Computed values

compound; space group; system; method; remark; result
HfV2TiSi8; Amm2; -; DFT (PBEsol); -; atomic volume 13.8 Å³/atom
NbWRe; Cmmm, no. 65; 1 + 1 superlattice; r2SCAN meta-GGA; -; "D_calc 15.89 g/cm^3; mean nearest-neighbor separation 2.719 Å; a 4.517 Å; b-axis lattice constant 13.50 Å; unit cell dimension c 3.173 Å; W–neighbour distance averaged over the 8 closest atoms 2.763 Å"
LiBiTiSnO₆; R3, no. 146; 1 + 1 superlattice; MACE-MPA-0 (machine-learned potential); -; atomic volume 12.4 Å³/atom
LT-TiPtGe; -; -; DFT-LDA; -; "average high-frequency dielectric constant 19.20; direction-averaged n(0) 4.382; ne − no 0.000"
NiClBr; -; nanosheet, two layers, parallel, Cl over Ni; MS2; -; largest atomic spin magnetic moment 1.587 Bohr magnetons
Eu₄SeSTe₂; P4/mmm, no. 123; 1 + 1 superlattice; PET-OMat-S (machine-learned potential); -; formation enthalpy -1.85 eV per atom
TiMoS4; P-6m2; -; rev-vdW-DF2; -; "a 3.239 Å; unit cell dimension c 12.11 Å; D_calc 4.108 g/cm^3; mean nearest-neighbor separation 2.419 Å; S–neighbour distance averaged over the 3 closest atoms 2.419 Å"
ZnCdC₂O₆; R32, no. 155; 2 + 2 superlattice; DFT (PBEsol); doubtful; mh* (harmonic average over directions) 2.049 m0
SnPbSeTe; P4/mmm; -; r2SCAN meta-GGA; -; formation enthalpy -0.41 eV per atom
Bi₂SSe₂; -; nanosheet, two layers, turned 180°, Se over Bi; HSE06+D3(BJ); -; calculated energy gap 1.01 eV
Ta6SnSb; Pm-3; 1 + 1 superlattice; DFT-LDA; -; atomic volume 17.8 Å³/atom
Ag4CoCuSn2; Pm; 2 + 2 superlattice; DFT-LDA; -; calculated energy gap 0.00 eV
PdBrCl; R3̄m, no. 166; 4 + 4 superlattice; vdW-DF-cx; -; formation enthalpy -0.48 eV per atom
MoTe₂; -; nanosheet, two layers, turned 180°, Te over Mo; rev-vdW-DF2; -; calculated energy gap 0.92 eV
MnNF; Cmmm, no. 65; -; HSE06 hybrid DFT; -; net spin moment 1.00 μ_B/atom
NbSeTe; -; nanosheet, two layers, parallel, Se over a hollow; PBE+D3(BJ); doubtful; workfunction 5.02 eV